{"formula": "Cu", "sg": "Fm-3m", "case": "Al-O pair (Al on Cu's site and interstitial O), 108-site supercell, 1.77 Å apart, sharing no host neighbours, O beside 5 Cu", "xc": "r2SCAN meta-GGA", "excess relaxation volume of the pair over the two separated defects combined [Å^3]": -1.0, "maximum displacement d_max of the host atoms [Å]": 0.20, "q_Bader(Al) [e]": 1.96, "shortest aluminum-copper distance [Å]": 2.42, "off-center displacement of Al [Å]": 0.24, "q_Bader(O) [e]": -1.38}